Computed values

With HSE06 on r²SCAN geometries, we obtain for an O atom (bonded to 2 Ga and 1 Zn; 2.48 Å from the defect) at an O vacancy holding two H (charge 0; as two H on metals; the missing O was bonded to 3 Ga; nearest metals Ga at 1.6 Å, Ga at 2.1 Å, Ga at 2.8 Å, Ga at 2.9 Å and Zn at 3.3 Å) in amorphous InGaZnO4 (cooled at 3 K/ps) (remark: such values missed their lab check; a learned potential made the glass; includes a lasting rearrangement of the glass) a ¹⁷O quadrupolar coupling constant C_Q of -4.54 MHz.
With DFT-HSE06, we obtain for N(O) in alpha-quartz silica (net spin 2 μB at charge +1 and 1 μB at charge 0) (remark: such values missed their lab check) a full width at half maximum of the emission band at 0 K for electron capture at charge +1 of 0.74 eV.